{"compound": "tetragonal intermetallic Fe2PtNi", "space_group": "No. 139", "method": "r2SCAN", "a-axis length [Å]": 3.689, "c lattice constant [Å]": 7.400, "ρ [g/cm3]": 12.05, "mean NN distance [Å]": 2.608, "min. internuclear distance [Å]": 2.608}
{"compound": "cubic intermetallic TiMnPtAl", "space_group": "No. 216", "system": "(110) slab, film 8.5 angstroms in thickness", "method": "r2SCAN", "highest spin magnetic moment among all atomic sites [μB]": 4.222}
{"compound": "monoclinic zirconium tin selenide ZrSn3Se8", "space_group": "No. 10", "system": "As_Se defect (site 1 of 3), 1 of 16 replaced", "method": "r2SCAN+D3(BJ)", "a-axis length [Å]": 5.805, "lattice parameter b [Å]": 7.888, "c lattice constant [Å]": 6.835, "mean distance between the dopant and its 3 nearest neighbours [Å]": 2.714, "per-atom volume change ΔV/V0 [%]": -1.304}
{"compound": "Zr2Pd3Te10", "space_group": "P-1", "system": "neutral Zr vacancy, 30-atom cell, from the pure elements", "method": "HSE06", "remark": "doubtful: it includes the strain energy of another functional's geometry", "defect formation enthalpy ΔHf [eV]": 4.15}